First-principles data

compound  symmetry  case  method  remark  result
bare W(110) slab  -  N atom (in C8H23N4Zr; bonded to 2 C and Zr) of reacted Zr(NMe2)4 (split into C8H23N4Zr (on W) and H (on W)), adsorbate coverage of 0.88 per nm²  PBEsol ΔSCF on r2SCAN+rVV10 geometries  its lab check passed, but had no case like this; other products may be lower; the hole is probably overscreened in this small cell; a charge-transfer final state, so the main line may lie higher  N 1s XPS peak position on a Fermi-referenced binding-energy scale calibrated with one measured line 398.42 eV
BaNi12B6  R-3m  r2SCAN structure  LAK + Boltzmann transport with a constant relaxation time  the same calculation in r2SCAN missed its lab check on Hall coefficients for a constant mean free path; a component's sign depends on the scattering that is assumed  initial slope dρ_H/dB of the ordinary Hall resistivity for B ∥ a at 295 K (negative if electron-like) -1.85 ×10⁻¹⁰ m³/C; 295 K low-field ordinary Hall coefficient (B along c, electrons negative, holes positive) -0.647 ×10⁻¹⁰ m³/C; direction-averaged ordinary low-field Hall coefficient R_H at 295 K (negative for electrons) -1.45 ×10⁻¹⁰ m³/C
gas-phase dissociation TiCl3(OEt) → TiCl3 + OEt  -  -  r2SCAN-D4//ωB97X-D3(BJ)  not checked against measurements; a structure keeps a stray imaginary mode  BDE at 0 K 4.17 eV
otherwise H-covered Si(001)-2×1, with its top layer of Ge  -  band of the scissor of BH2 bonded to two Ge (one mode per cell) at the reacting site after the step B2H6(g) → BH3* + BH3(g) (at the two atoms of one dimer (bare Ge and bare Ge)), lateral cell size 2.4 nm²  PBEsol  not checked against measurements; the product may have lower forms; rough, from few k-points  per-cell infrared absorption intensity summed over x and y in the surface plane 0.0 km/mol
amorphous form of InGaZnO4  -  O atom (bonded to 2 Ga and 1 Zn; 3.29 Å from the defect) at an O vacancy holding one H (charge -1; as H on metal; the missing O was bonded to 1 Ga and 2 Zn; nearest metals Zn at 1.9 Å, Ga at 2.0 Å, Zn at 2.1 Å, Ga at 2.6 Å and Zn at 2.9 Å)  r2SCAN  not checked against measurements; a learned potential made the glass; metals trap two of the electrons, and in HSE06 such forms are almost never as stable as charge +1; includes a lasting rearrangement of the glass; without the cell's charged background, about 0.2 eV higher per unit of positive charge; with the core hole its sign may differ  initial-state O 1s core-level shift (CLS) from the mean O binding energy in the defect-free film -0.04 eV; ΔE_B(O 1s, initial state) with respect to the same site in the defect-free cell -0.14 eV
the gas-phase dissociative electron attachment e⁻ + NbCl4(NHMe) → NbCl4 + NHMe⁻  -  -  ωB97M-V//ωB97X-D3(BJ)  not checked against measurements  thermodynamic threshold (T = 0 K) 2.12 eV
(001)-oriented ferroelectric BaTiO3 film (P4mm) sandwiched between short-circuited ruthenium-terminated RuAl(001) electrodes  -  16 cation planes thick, ending in TiO2 below and BaO above, CsCl-type RuAl strained to fit the film, abrupt single-domain model, polarized away from the top interface, at the interface that the polarization points toward  r2SCAN+rVV10  not checked against measurements; the electrode is strained by up to 5.9%  number of contacts from film O to electrode Ru, normalized by interface area 12.7 per nm²; shortest contact distance between film O and electrode Ru atoms 2.06 angstrom; avg. contact length, film O to electrode Ru 2.07 angstrom; number of contacts from film Ti to electrode Ru, normalized by interface area 25.4 per nm²; shortest contact distance between film Ti and electrode Ru atoms 2.76 angstrom; avg. contact length, film Ti to electrode Ru 2.76 angstrom
the second transition state in the aqueous cleavage of the Ti-N bond of Ti(OOH)(OH)2-NHTi(OH)3 (a cluster model of titanium nitride in peroxide) by HCl  -  3 further explicit waters, etchant at 1 mol/L, its parts already together, a path on which the metal first binds the new group; at this point: Ti-N breaks  B3LYP-D4/C-PCM  -  distance between the central Ti and the leaving N 3.182 angstrom; modulus of the imaginary frequency ω_i 78 1/cm
aqueous conversion of [Zn(C3H5NO2S)(H2O)2] (distorted trigonal bipyramidal, singlet, ligand bound by 1 amine N, 1 carboxyl O and 1 thiol S) to [Zn(C3H5NO2S)(H2O)4] (octahedral, singlet, ligand bound by 1 amine N and 1 thiol S)  -  balanced by liquid water; ligand, in any protonation state: L-cysteinate  PBE0-D3(BJ)/SMD//B3LYP-D4 with no outer waters  not checked against measurements  standard free energy change ΔG° at 25 °C 15.0 kJ mol⁻¹
Si2ON2  Cmc21  B on O's site  r2SCAN with HSE06 band edges  a further charge may be stable  highest thermodynamically stable charge state 3 e; lowest stable defect charge state -2 e
beta-silicon nitride  P6_3/m  B–H complex (B_Si–H_i), charge -1, spin 1/2, about C1 symmetry, nucleus: N with 3 Si at 1.73 to 1.74 Å, 2.5 Å from the atom with the most spin  HSE06  this charge is never the stable one  ¹⁴N isotropic hyperfine coupling constant 4.12 MHz; b(¹⁴N) in A∥ = a + 2b 2.21 MHz; ¹⁴N nuclear quadrupole coupling constant -2.37 MHz; EFG asymmetry parameter η 0.05; spin-up minus spin-down electron count in the atom's Voronoi cell 0.035 electrons; s-projected spin magnetization within the atom's PAW sphere 0.002 electrons
zinc-blende Si0.5Ge0.5  -  vacancy–H complex (V_Si–H_i), an ordered alloy, charge 0, spin 1/2, about Cs symmetry, nucleus: Ge with 3 Si at 2.39 to 2.40 Å, with the most spin  DD-PBE0 on HSE06 geometries  -  spin-up minus spin-down electron count in the atom's Voronoi cell 0.364 electrons